| Formula | Case | Theory | Surface formation energy [J/m²] | lab value |
|---|---|---|---|---|
| titania-II(100) surface | film 4.5 angstroms in thickness | MACE-MPA-0 (machine-learned potential) | 0.94 | TiO2 (rutile, P42/mnm): mean surface energy = 2.2 J/m² (calorimetry) |